DFT results

Crystal & Symmetry & System & Functional & VBM depth below vacuum [eV] \\
\hline
Pb2SSe & P4/mmm & (110) surface, 6.0 Å film & HSE06@PBE & 4.6 \\
(11-20)-oriented 2H-copper scandium oxide surface & No. 194 & 8.0-Å-thick slab & DFT (PBE) & 4.2 \\